| formula | case | method | remark | frequency of the lowest Γ-point optical mode (negative values denote imaginary frequencies) [1/cm] |
|---|---|---|---|---|
| gray selenium | +1.5% uniaxial strain along [1-100] | optB88-vdW | doubtful: it relaxed to a cell whose proportions differ from the given one's by over 8% | 113.5 |